Et2O adsorbed on bare Cu(111), coverage 1.14 per nm², intact; r²SCAN+rVV10; minimum O-Cu distance between adsorbate O and surface Cu: 2.16 Å; largest C-O bond length change, adsorbed minus free molecule: 0.024 Å